DFT results

orthorhombic MgLaRbSe₃ [#63] / r2SCAN+rVV10 / effective electron mass in the a direction: 0.48 m0 / electron effective mass along b: 1.1 m0 / electron effective mass along the c axis: 1.2 m0